{"formula": "Au3Hf2Mg", "sg": "P4/mmm", "case": "at 7.5 GPa", "xc": "hybrid DFT (HSE06)", "minimum optical phonon frequency ω_min at the Γ point (imaginary modes negative) [1/cm]": 59.26}
{"formula": "BrCl5CsLiTe", "sg": "P1", "xc": "DFT-PBEsol", "ε(0)": 8.8}